Simulation summary

According to optB88-vdW, Cu5AgSi (P4/mmm) has a computed band-gap energy of 0.0 eV.
At the HSE06 level, KLiMgS2 (I-4m2) shows a computed band-gap energy of 4.2 eV.
At the HSE06 level, Li2PbGeTe3Se (Cm) shows a computed band-gap energy of 1.6 eV.
At the PBEsol level, MoInZn2 (P4/mmm) shows a computed band-gap energy of 0.0 eV.
At the SCAN level, AuBiOSe (Cmme) (on the lattice of AuBiOS) shows a computed band-gap energy of 0.0 eV.
According to HSE06, B2PSb (R3m) (+1% uniaxial strain parallel to [0001]) has a computed band-gap energy of 0.8 eV.
According to HSEsol, BaPt3Ag2 (P6/mmm) has a computed band-gap energy of 0.0 eV.
In experiments on SnS (herzenbergite, Pnma) at ambient pressure, the band gap is 1.1 eV (indirect). At the PBE0 level, SnS (tin(II) sulfide) (Cmc21) (at 1 GPa) shows a computed band-gap energy of 1.8 eV.
At the LDA (VWN)+SOC level, RbCs2Bi (Fm-3m) (remark: doubtful: the result may owe much to the strain of another method's geometry) shows a computed band-gap energy of 0.0 eV.
According to DD-r2SCANH, In3GaP3As (Amm2) has a computed band-gap energy of 1.3 eV.
At the HSE06 level, W2NbCN2 (Imm2) shows a computed band-gap energy of 0.0 eV.
According to HISS, Ag3Cu5 (Cmmm) has a computed band-gap energy of 0.0 eV.